Simulation summary

## magnesium scandium tin oxide MgSc2SnO6 (P-3m1), (10-10) face, 8.7-Å-thick slab
mBEEF results
remark: doubtful: it includes the strain energy of another functional's geometry
surface energy per unit area: 0.77 J m-2

## Al-Ni-Cu compound AlNi6Cu (P4/mmm)
MACE-MPA-0 (machine-learned potential) results
V/N: 11.2 A^3/atom

## barium yttrium copper germanide BaYCu2Ge2 (P-3m1), neutral antisite barium on the yttrium sublattice, vs. pure elements, 24 atoms/cell
r2SCAN results
defect formation energy: 2.80 eV

## Ag2 Ca1 Ge1 Si1 (100) surface (I4mm), 8.5-Å-thick slab
LDA results
WF: 4.25 eV